DFT results

We ran r²SCAN+D3(BJ) on Ga2TeSe (P63mc) and found that its C13 is 8.46 GPa, its C33 is 35.17 GPa, its C44 is 9.61 GPa and its Poisson's ratio (Voigt–Reuss–Hill average) is 0.232.